Computed values

According to HSE, In3GaAl2As6 in Cm, no. 8 (+2.4% biaxial strain in the (001) plane) has a maximum first-shell bond length around gallium of 2.526 Å and a strain perpendicular to the (001) plane of -1.919 %. At the r²SCAN level, La2MnCo3P4 in P-4m2 shows a DOS near EF (about ±0.2 eV) of 0.488 states/eV per atom, a G_VRH of 86.35 GPa, a modulus of elasticity (Hill average) of 215.6 GPa, an elastic modulus C11 of 276.6 GPa, an elastic modulus C12 of 89.97 GPa and an elastic modulus C13 of 95.57 GPa. According to HSE, Ag2Zn3Ga3 in R32 has a volume per atom of 16.6 Å³ per atom. According to GGA-PBEsol, In in I4/mmm, no. 139 (+1% uniaxial strain along [001]) has an optical reflectivity at a wavelength of 589 nm of 88.69 %, a RI at 589 nm of 1.160, an extinction coefficient at 589 nm of 6.028, a RI at 193 nm of 0.115 and an extinction coefficient at 193 nm of 1.792. When unstrained In (I4/mmm) is measured, the refractive index is 1.29 (at 600 nm, 298 K).